First-principles data

ZrCs2I2Br4 (I4/mmm) by hybrid DFT (HSE06) -> computed band gap 3.1 eV
LaSbTe (I4/mmm) by r2SCAN+rVV10 -> colour CIELAB (L*) 60, colour CIELAB (a*) -2, colour CIELAB (b*) -9, colour CIELAB (C*) 10
MnAt2 (P-3m1) by hybrid DFT (HSE06) -> computed band gap 2.9 eV
Sc5In2Si (I4/mcm) by DFT (r2SCAN) -> volume 22 Å³/atom
PaCa2LiS5 (Cmc2_1) by r2SCAN+rVV10 -> nearest neighbours (Li–S) 2.38 Å, nearest neighbours (Pa–S) 2.57 Å, nearest neighbours (Ca–S) 2.77 Å
ordered Hf0.5Zr1.5CTe (P3m1) by DFT (r2SCAN) -> mean interband ε2 from 800 to 2500 nm 30
PuBaF5 (P4/mmm) by r2SCAN shifted to the HSE06 gap -> refractive index at long wavelengths 1.60, electronic permittivity 2.54, refractive index at 589 nm 1.61, birefringence at long wavelengths 0.033, birefringence at 589 nm 0.036, Abbe number 86
ordered Cs0.375Rb0.125K0.5Br (R-3m) by r2SCAN+rVV10 shifted to the HSE06 gap -> onset of direct absorption at 1 per μm 5.56 eV, computed onset above band gap 0.03 eV, onset of direct absorption at 10 per μm 6.37 eV, direct absorption at 589 nm 0.00 per μm, efficiency of an ideal solar cell 0.5 μm thick by direct absorption 0.0 %